{"compound": "triclinic AcB2O4Br", "space_group": "#2", "method": "r2SCAN shifted to the HSE06 gap", "onset of direct absorption at 1 per μm [eV]": 6.19, "computed onset above band gap [eV]": 0.29, "onset of direct absorption at 10 per μm [eV]": 6.89, "direct absorption at 589 nm [per μm]": 0.00, "efficiency of an ideal solar cell 0.5 μm thick by direct absorption [%]": 0.0}